Simulation summary

| Crystal | Symmetry | Case | Theory | Average volume per atom [Å³/atom] |
|---|---|---|---|---|
| VMo3 | Fm-3m | pressurized to 7.5 GPa | LDA | 14 |